Simulation summary

PBEsol ΔSCF on r2SCAN+rVV10 geometries run on hydroxylated wurtzite ZnO(0001), with 5.6 bridging OH per nm², surface Zn atom (bonded to 3 O, and to O of the adsorbate; 1.2 Å below the adsorbate-free surface's top heavy atom) beside reacted H2O2 (split into HO2 (on Zn) and H (on O)), coverage 0.92 per nm² (remark: the slab has an unscreened polarization field; the slab's own field lowers the top's lines by roughly 0.2 eV against the substrate's; its calibration, in a metal, may not carry over; other products may be lower) finished: Zn 2p3/2 BE (vs. E_vac of the adsorbate-free surface, one-point calibration to experiment) = 1024.15 eV